{"compound": "TiSi₂", "space_group": "Cmcm, no. 63", "system": "off-center H on the Si site, Si 4c site with nearest-neighbor Si at 2.51 Å", "method": "DFT-PBEsol", "remark": "not checked against measurements", "formation energy above that of the most favorable H site, at the Ti-rich extreme where the formation energy of a native defect falls to zero [eV]": 0.34, "formation energy above that of the most favorable H site, at the Si-rich extreme where the formation energy of a native defect falls to zero [eV]": 1.12, "formation energy relative to the most stable H site, at the midpoint of the chemical potential range [eV]": 0.34}
{"compound": "Ni2Si", "space_group": "Pnma", "system": "off-center H on Ni's site, the 4c Ni site whose nearest neighbor is Si at 2.32 Å", "method": "DFT-PBEsol", "remark": "not checked against measurements", "formation energy above that of the most favorable H site, at the Ni-rich extreme where the formation energy of a native defect falls to zero [eV]": 1.44, "formation energy above that of the most favorable H site, at the Si-rich extreme where the formation energy of a native defect falls to zero [eV]": 0.00, "formation energy relative to the most stable H site, at the midpoint of the chemical potential range [eV]": 0.36}
{"compound": "ZrSi₂", "space_group": "Cmcm, no. 63", "system": "off-center H on the Si site, Si 4c site with nearest-neighbor Si at 2.60 Å", "method": "RPBE", "remark": "not checked against measurements", "formation energy above that of the most favorable H site, at the Zr-rich extreme where the formation energy of a native defect falls to zero [eV]": 0.48, "formation energy above that of the most favorable H site, at the Si-rich extreme where the formation energy of a native defect falls to zero [eV]": 1.49, "formation energy relative to the most stable H site, at the midpoint of the chemical potential range [eV]": 0.48}